Calculated properties

According to DFT-r2SCAN, a gold-for-platinum substitution (AuPt) in BaMgPt₂Zn (I4̄m2) (1 out of 10) has a substitution energy of 0.42 eV. According to LDA+U, Rb₂CoI₄ (P2₁/m) has a largest spin moment on one atom of 2.454 μB. According to DFT-r2SCAN, MgPtPd₄ (010) (Cmmm) (5.8 Å thin film) has a work function of 5.00 eV. At the DFT-r2SCAN level, a neutral Al vacancy in MoPd6Al (P4/mmm) (32-atom cell, from the pure elements) (remark: doubtful: it includes the strain energy of another functional's geometry) shows a formation energy of 2.62 eV. At the DFT-HSE06 level, neutral interstitial carbon (Cᵢ) in Pt₂Cu₃ (C2/m) (calculated in a cell of 30 atoms) shows a density of states within about 0.4 eV of the Fermi level of 0.326 states/eV per atom. At the HISS+SOC level, the (11-20) surface of K6O2Se (P-31m) (3.4 Å film) shows an ionization energy of 3.00 eV. According to DFT-HSE06, KSr₂BiO₅ (Immm) has a formation energy of -1.91 eV per atom. At the rVV10 level, a tantalum-for-niobium substitution (TaNb) in Y₂NbIr₃ (P6₃/mmc) (1 out of 6) shows a density of states within about 0.4 eV of the Fermi level of 0.690 states/eV per atom.